Computed values

The reaction [C2H3O2]* + Hf(OtBu)4 → OtBu* + [C2H3O2]Hf(OtBu)3* (Hf(OtBu)4 = tetrakis(tert-butoxo)hafnium) at a full inhibitor layer of acetic acid (bound by AcOH + OH* → C2H3O2* + H2O; 6.7 per nm²), less one molecule per cell, on a-HfO2 with a surface OH coverage of 6.7 per nm² (1.19 nm² supercell, gas pressure 10 Pa) was studied in transition-state theory on rev-vdW-DF2//r2SCAN+rVV10 (remark: not checked against measurements; crowded by its periodic images; from a constrained structure, not a true saddle; one patch of a glass that a learned potential made; other bonds change too; with estimated vibrations), where its log10 of the first-order rate constant for reaction of the adsorbed species, in s⁻¹, at 250 °C equals -7.0.
The reaction Ru(tmm)(CO)3 → Ru(tmm)(CO)2* + CO (Ru(tmm)(CO)3 = tricarbonyl(trimethylenemethane)ruthenium) at a full inhibitor layer of acetic acid (bound by AcOH + OH* → C2H3O2* + H2O; 5.4 per nm²) on a-Al2O3 with a surface OH coverage of 7.2 per nm² (1.11 nm² supercell, gas pressure 10 Pa) was studied in transition-state theory on optB88-vdW//r2SCAN+rVV10 (remark: not checked against measurements; a higher saddle may lie on the way; a surface atom is drawn up, over an unknown barrier; an unconfirmed saddle; one patch of a glass that a learned potential made; the reference layer relaxed to a lower form; the slab has a lower form; with estimated vibrations), where its log10 of the first-order rate constant for reaction of the adsorbed species, in s⁻¹, at 250 °C equals -15.2.
The reaction O-H* + Ru(tmm)(CO)3 → O-Ru(CO)3(tmm·H)* (Ru(tmm)(CO)3 = tricarbonyl(trimethylenemethane)ruthenium) at a full inhibitor layer of (dimethylamino)dimethyl(octyl)silane (bound by SiMe2(nOct)(NMe2) + H* → SiC10H23* + C2H7N; 0.7 per nm²) on amorphous SiO2 with a methylated surface, used as a model of SiOCH, having 2.8 Si-CH3 and 1.4 OH per square nanometer (1.45 nm² supercell, gas pressure 10 Pa) was studied in transition-state theory on ωB97M-V//r2SCAN+rVV10 (remark: not checked against measurements; one patch of a glass that a learned potential made; the slab may have a lower form; with estimated vibrations), where its log10 of the first-order rate constant for reaction of the adsorbed species, in s⁻¹, at 250 °C equals -13.1.
The reaction N-H* + Ru(tmm)(CO)3 → N-Ru(CO)3(tmm·H)* (Ru(tmm)(CO)3 = tricarbonyl(trimethylenemethane)ruthenium) at a full inhibitor layer of butyltrihydroxysilane (bound by Si(nBu)(OH)3 + NH2* → SiC4H11O3* + NH3; 3.4 per nm²), less one molecule per cell, on a-Si3N4 with an areal density of 4.3 per nm² for NH2 and 4.3 per nm² for NH (1.16 nm² supercell, gas pressure 10 Pa) was studied in transition-state theory on optB88-vdW//r2SCAN+rVV10 (remark: not checked against measurements; its edge-sharing tetrahedra may be unusually reactive; one patch of a glass that a learned potential made; the reference layer relaxed to a lower form; the slab has a lower form; with estimated vibrations), where its log10 of the first-order rate constant for reaction of the adsorbed species, in s⁻¹, at 250 °C equals -6.6.
Within transition-state theory on ωB97M-V//r2SCAN+rVV10, the reaction O-H* + Hf(MeCp)2Me(OMe) → O-Hf(MeCp)2(OMe)* + CH4 (Hf(MeCp)2Me(OMe) = methoxo(methyl)bis(methylcyclopentadienyl)hafnium) on hydroxylated m-ZrO2(-111) with 4.5 bridging OH/nm² (1.33 nm² supercell, gas pressure 10 Pa) (remark: r2SCAN+rVV10 missed its lab check on sticking probabilities; includes a rearrangement of the surface; other bonds change too; with estimated vibrations) is found to have a log10 of the first-order rate constant for reaction of the adsorbed species, in s⁻¹, at 250 °C of 6.1.
Within transition-state theory on rev-vdW-DF2//r2SCAN+rVV10, the reaction [S]* + AlMe3 → Me* + [S]AlMe2* (AlMe3 = trimethylaluminium) at a full inhibitor layer of butanethiol (bound by BuSH → C4H9* + S* + ½ H2; 2.7 per nm²) on clean tungsten (110) surface (1.48 nm² supercell, gas pressure 10 Pa) (remark: not checked against measurements; with estimated vibrations) is found to have a log10 of the first-order rate constant for reaction of the adsorbed species, in s⁻¹, at 250 °C of 1.8.
The reaction Ru(dmbd)(CO)3 → Ru(dmbd)(CO)2* + CO* (Ru(dmbd)(CO)3 = tricarbonyl(2,3-dimethylbutadiene)ruthenium) at a full inhibitor layer of acetic acid (bound by AcOH → C2H3O2* + ½ H2; 7.6 per nm²), less one molecule per cell, on bare Ru(0001) (1.57 nm² cell, gas at 10 Pa) was studied in transition-state theory on optB88-vdW//r2SCAN+rVV10 (remark: not checked against measurements; a higher saddle may lie on the way; from a constrained structure, not a true saddle; the inhibitors move aside, over an unknown barrier; with estimated vibrations), where its log10 of the first-order rate constant for reaction of the adsorbed species, in s⁻¹, at 250 °C equals -12.1.
Within transition-state theory on rev-vdW-DF2//r2SCAN+rVV10, the reaction Mo(PhEt)2 → Mo(PhEt)* + PhEt* (Mo(PhEt)2 = bis(ethylbenzene)molybdenum) at a full inhibitor layer of butanal (bound by butanal → C4H7O* + ½ H2; 5.6 per nm²) on bare TiN(100) (1.78 nm² cell, gas at 10 Pa) (remark: not checked against measurements; a structure isn't fully relaxed; a surface atom is drawn up, over an unknown barrier; from a constrained structure, not a true saddle; its electronic state is in doubt; the inhibitors move aside, over an unknown barrier; with estimated vibrations) is found to have a log10 of the first-order rate constant for reaction of the adsorbed species, in s⁻¹, at 250 °C of -66.6.